{"compound": "3C-silicon carbide", "system": "Mg_C", "method": "DD-RSH-CAM", "remark": "this charge state isn't settled", "shortest Mg–C separation, defect charge 0 [Å]": 2.10, "off-centre displacement of the Mg atom at charge 0 [Å]": 1.34}
{"compound": "C", "space_group": "Fd-3m", "system": "Mg on C's site", "method": "DD-RSH-CAM", "shortest Mg–C separation, defect charge -2 [Å]": 1.82, "off-centre displacement of the Mg atom at charge -2 [Å]": 0.01}